AgPtO2 in P2/m
functional: DFT (r2SCAN)
elastic constant C44: 42.5 GPa
elastic constant C55: 37.3 GPa
elastic constant C66: 21.3 GPa
elastic constant C15: 4.9 GPa
elastic constant C25: 5.5 GPa
elastic constant C35: -14.2 GPa

FeN2F2 in C2/m
functional: r2SCAN+rVV10
elastic constant C11: 81.0 GPa
elastic constant C12: 33.4 GPa
elastic constant C13: 12.4 GPa
elastic constant C22: 80.3 GPa
elastic constant C23: 10.3 GPa
elastic constant C33: 18.1 GPa